| crystal | space group | theory | formation enthalpy [eV/atom] |
|---|---|---|---|
| Sn7Ge3PbSi | P3m1 | HSE06 | 0.11 |
| InAl3N2P2 | P3m1 | MS2 | -0.48 |